{"formula": "low-density amorphous InGaZnO₄ (5.53 g/cm³)", "case": "O atom (bonded to 3 In; 3.71 Å from the defect) at an O vacancy (charge +2; the missing O was bonded to 2 In and 1 Zn; nearest metals Zn at 2.8 Å, In at 2.9 Å, Zn at 3.2 Å, In at 3.3 Å and Ga at 3.6 Å)", "xc": "r2SCAN", "remark": "not checked against measurements; a learned potential made the glass; without the cell's charged background, about 0.2 eV higher per unit of positive charge; with the core hole its sign may differ", "initial-state O 1s binding-energy shift (relative to its element's mean in the defect-free film) [eV]": -0.45, "initial-state O 1s binding-energy shift (relative to the same atom without the defect) [eV]": 0.07}
{"formula": "model of the native oxide film on cobalt, wurtzite CoO(0001) with bridging OH at a surface density of 5.7 nm⁻²", "case": "tetrakis(dimethylamido)molybdenum adsorbed, 1.40 nm² cell", "xc": "rev-vdW-DF2//r2SCAN+rVV10", "remark": "not checked against measurements; an electron probably moves on adsorption; includes a rearrangement of the surface; its electronic state is in doubt; this method nearly closes the oxide's gap", "molecular adsorption energy (negative if bound) [eV]": -2.08}
{"formula": "IrH(CO)₃* + H* → Ir(CO)₃* + H₂* on Ir(111)", "xc": "optB88-vdW//rev-vdW-DF2", "remark": "this method puts whole depositions too far uphill", "reaction energy (each species adsorbed separately) [eV]": 0.71}
{"formula": "Hf₀.₂₅Zr₀.₇₅O₂ (Pca2₁) doped with Ge at 6.25% of the cation sublattice", "case": "stress-free, one quasi-random Zr23Hf7Ge2O64 cell, uniform polarization reversal with oxygen crossing the cation planes, through Pbcm", "xc": "r2SCAN", "remark": "the same calculation in r2SCAN+rVV10 missed its lab check; real films switch at far lower fields", "intrinsic coercive field from the path's steepest slope (forward) [MV/cm]": 18.1, "intrinsic coercive field from the path's steepest slope (backward) [MV/cm]": 18.2}
{"formula": "Al/Sc-terminated Al₃Sc(111) with adsorbed cyclo-C(CH₃)CH₂CH₂CH₂CH₂", "xc": "rev-vdW-DF2", "remark": "this method missed its lab check", "formation energy (against CH4(g) and H2(g)) [eV]": 4.27}
{"formula": "titanium monosilicide", "sg": "Pnma", "case": "native Si interstitial, in an open site, not as a dumbbell, lowest such form found", "xc": "r2SCAN + dilute-defect thermodynamics", "remark": "not checked against measurements; uses lower magnetic states in which it wasn't relaxed", "effective (Arrhenius) formation energy at 300 °C (stoichiometric crystal) [eV]": 4.38, "effective (Arrhenius) formation energy at 300 °C (0.2 at.% excess Si) [eV]": 2.53, "effective (Arrhenius) formation energy at 300 °C (0.2 at.% excess Ti) [eV]": 6.06}
{"formula": "bixbyite indium oxide", "case": "Ag interstitial", "xc": "HSE06", "remark": "a lower state may be missing; less sure for a partly filled d or f shell; a charge may not be stable; the carriers may be the host's own; the host's gap may be too narrow; this method missed its lab check", "transition level above valence band (+3/+2) [eV]": 0.17, "transition level below conduction band (+3/+2) [eV]": 2.43}
{"formula": "Mn_Al substitutional defect at the 180° DW on (101̄0) in wz-AlN", "case": "the zigzag inversion boundary IDB*, charge -1, one defect per 93 Å² of wall, wall moving held flat", "xc": "LDA on r2SCAN+rVV10 geometries", "remark": "not checked against measurements", "barrier for the same area of wall without the defect [eV]": 2.976}